First-principles data

At the r2SCAN+U level, trirutile-type lithium hexafluoromolybdate(IV) shows a TCW of 0.68 K. At the r2SCAN+U level, monoclinic Sr2ZrMoO6 [P21/c] shows a TCW of -24 K.